* ScO2 (C2/m), +2.4% biaxial strain in the (001) plane: DFT (PBEsol) V/N 11 Å³/atom
* monoclinic Ti₂CoNiSi₄ (#6): SevenNet-l3i5 (machine-learned potential) (remark: doubtful: it relaxed to a cell whose proportions differ from the given one's by over 8%) ΔH_f -0.6 eV per atom
* tetragonal V₅CoSi₂ (#115): MS0 V/N 12 Å³/atom
* MoW2Se3Te3 (P3m1): r2SCAN+rVV10 V/N 23 Å³/atom
* tetragonal ordered Ba₀.₅Ca₀.₅ZrO₃ (#123): GW (G0W0@HSE06) calculated lowest direct bandgap 5.440 eV
* CdMg5S6 (P3m1): hybrid DFT (HSE06) V/N 23 Å³/atom
* orthorhombic BaRu₂Ge₂ (#70), -1.5% biaxial strain in the (010) plane: PBEsol+DMFT highest long-lived on-site d-electron moment in the paramagnetic (PM) phase 0.043 μ_B, maximum short-time (τ = 0) d-shell moment 1.420 μ_B, m*/m_band 1.120
* trigonal Ca₂CdO₃ (#164): DFT (PBEsol) harmonic average of the effective mass of holes over crystal directions 0.793 m_e, Hill shear modulus 63.01 GPa, E_Hill 161.7 GPa, second-order elastic constant C11 217.7 GPa, second-order elastic constant C12 82.06 GPa
* monoclinic Pt₄AgPdPb₂ (#12), on the lattice of Pt4AgPdGe2: DFT (PBEsol) mean nearest-neighbour distance 2.722 Å, Pb-site bond length averaged over the 12 nearest neighbours 2.782 Å
* rhombohedral NiAgCu₅ (#160), +1% biaxial strain in the (0001) plane: DFT (r2SCAN) V/N 12 Å³/atom
* orthorhombic Hf₂FeSi (#59): MACE-MPA-0 (machine-learned potential) ΔH_f -0.6 eV per atom
* monoclinic Hf₂TaS₅Te (#8): HSE06+D3(BJ) calculated band gap 0.0 eV
* IrCr2AsO8 (Cmmm): DFT (PBEsol) density of states N(E) averaged over approximately E_F ± 0.4 eV 0.272 states/eV per atom, electron spin polarization in an energy window around E_F 77.55 %, maximum site-projected spin moment 2.277 μ_B
* tetragonal BaCaMnZn₂As₂O₂ (#107): DFT (PBEsol) density of states N(E) averaged over approximately E_F ± 0.2 eV 0.308 states/eV per atom, electron spin polarization in an energy window around E_F -71.02 %, maximum site-projected spin moment 3.788 μ_B
* monoclinic Ca₂ZnIn₂ (#12): SevenNet-l3i5 (machine-learned potential) softest optical mode frequency at q = 0 (negative if unstable) 45.52 cm-1
* tetragonal CuAl₃P₂S₂ (#115), on the lattice of CuAl3P2Se2: DFT (PBEsol) bulk modulus B 60 GPa